First-principles data

Crystal & Case & Functional & Remark & Result \\
\hline
Si-site vacancy close to the interface of a HfO2/SiO2 bilayer on Si(001) & SiO2/Si(001) interface 1 at the upper face of the Si, 1.7 Å deep in Si, site with Si coordination number 4 & HSE06 & one site in one model; one charge is only metastable; includes a wider rearrangement of the stack; not converged with the cell's size; this method missed its lab check & thermodynamic charge-state transition energy (-1/-2) from the top of the silicon valence band 1.18 eV; EC − Et (-1/-2, Si) -0.05 eV; (-1/-2) charge transition level above the a-SiO2 VBM 5.14 eV; E_CBM(a-SiO2) − ε(-1/-2) 2.34 eV; (-1/-2) charge transition level above the a-HfO2 VBM 4.38 eV; E_CBM(a-HfO2) − ε(-1/-2) 1.17 eV \\
P on Si's site with added H near the SiO2/Si(001) interface, model 3 & located in Si, interface 1 at a distance of 3.4 Å & HSE06 & one site in one model; this method missed its lab check & thermodynamic charge-state transition energy (+2/0) from the top of the silicon valence band 0.26 eV \\
near-interface N vacancy complexed with 2 H atoms at Si3N4/Si(001) & 2.1 Å into the a-Si3N4 from interface 1 & HSE06 & one site in one model; one charge is only metastable; includes a wider rearrangement of the stack; the defect moves or rebonds away from this site; this method missed its lab check & thermodynamic charge-state transition energy (0/-1) from the top of the silicon valence band -0.63 eV \\
an O vacancy near the interface of Hf0.5Zr0.5O2/SiO2 on Si(001) & 3.6 Å into the amorphous Hf0.5Zr0.5O2 from interface 2, the first interface of SiO2 with Hf0.5Zr0.5O2, at a site bonded to 1 Hf + 3 Zr & r²SCAN & one site in one model; one charge is only metastable; the glass itself may hold the carrier; the defect moves or rebonds away from this site; a nearby site is lower; a lower state of another sort isn't counted; not converged with the cell's size; a lower structure may be missing; the same calculation in HSE06 missed its lab check & thermodynamic charge-state transition energy (+2/+1) from the top of the silicon valence band 1.25 eV \\
near-interface O vacancy complexed with 2 H atoms at Si4O5N2/Si(001) & 1.5 Å into the a-Si4O5N2 from interface 1 & HISS & one site in one model; one charge is only metastable; the passivant doesn't stay bonded at the defect; the same calculation in HSE06 missed its lab check & thermodynamic charge-state transition energy (+2/0) from the top of the silicon valence band -0.16 eV \\